Simulation summary

monoclinic HfO2 (space group P21/c), substitutional Pb on the Hf site (Pb_{Hf}), net spin 0 μB at charge 0 and 1 μB at charge -1; r²SCAN (remark: one charge is never the lowest (negative U); such barriers missed their lab check, and real ones can be far lower); height of the crossing point above the initial-state minimum in the configuration coordinate diagram, electron capture at q = 0 0.23 eV; electron capture barrier from Marcus theory (initial charge state 0) 0.22 eV